First-principles data

triclinic In4NP2As (P1, no. 1), Fe incorporated on the In sublattice (Fe_In) (site 3 of 4), 1 out of 16 by DFT-r2SCAN (remark: doubtful: the moment doesn't fit the electron count, so bands are partly filled on this k-mesh) → net spin magnetic moment per cell 4.889 μB, maximum site-projected spin moment 3.642 μB
orthorhombic AlIn2Sc4N7 (Imm2, no. 44), neutral N vacancy (V_N) (site 2 of 7), calculated in a cell of 28 atoms by DFT-HSE06 (remark: doubtful) → net spin magnetic moment per cell 0.250 μB, maximum site-projected spin moment 0.029 μB
tetragonal Sr2HFCl2 (P-4m2, no. 115), neutral Sr vacancy (V_Sr), calculated in a cell of 24 atoms by DFT-r2SCAN → net spin magnetic moment per cell 2 μB, maximum site-projected spin moment 0.806 μB
MgZn2-type Zn2Ti, Ga incorporated on the Zn sublattice (Ga_Zn) (12-fold site), 1 out of 24 by DFT-PBEsol (remark: doubtful) → net spin magnetic moment per cell 12.75 μB
monoclinic BiNiF5 (C2/c, no. 15), Sn incorporated on the Bi sublattice (Sn_Bi), 1 out of 4 by DFT-r2SCAN (remark: not the ground state) → net spin magnetic moment per cell 7 μB, maximum site-projected spin moment 1.738 μB
chalcopyrite MgSiP2 (I-42d), Ir substituting for Si, 1 in 10 by DFT (LDA) (remark: doubtful) → net spin magnetic moment per cell 0.001 μB, maximum site-projected spin moment 0.000 μB
monoclinic CrSeI (P2_1/m, no. 11), Sb incorporated on the Se sublattice (Sb_Se), 1 out of 8 by vdW-DF-cx+U (remark: doubtful: the moment doesn't fit the electron count, so bands are partly filled on this k-mesh) → net spin magnetic moment per cell 23.53 μB, maximum site-projected spin moment 3.430 μB
cubic InLaF6 (Fm-3m, no. 225), neutral interstitial La (La_i), calculated in a cell of 32 atoms by DFT (LDA) (remark: doubtful) → net spin magnetic moment per cell 0.005 μB, maximum site-projected spin moment 0.000 μB
hexagonal Bi2Si3O9 (P6_3/m, no. 176), Cr incorporated on the Bi sublattice (Cr_Bi), 1 out of 4 by BLYP+U → net spin magnetic moment per cell 3 μB, maximum site-projected spin moment 2.861 μB
triclinic Ta2Bi4O11 (P-1, no. 2), Cd incorporated on the Bi sublattice (Cd_Bi) (site 3 of 4), 1 out of 8 by MS1 → net spin magnetic moment per cell 0.999 μB, maximum site-projected spin moment 0.181 μB
Sc2MnTiO6 (R3), Cr substituting for Mn, 1 in 4 by DFT-r2SCAN → net spin magnetic moment per cell 19 μB, maximum site-projected spin moment 4.202 μB
monoclinic Sc2I3 (C2/m, no. 12), neutral I vacancy (V_I) (site 1 of 3), calculated in a cell of 30 atoms by DFT (LDA) → net spin magnetic moment per cell 1 μB, maximum site-projected spin moment 0.420 μB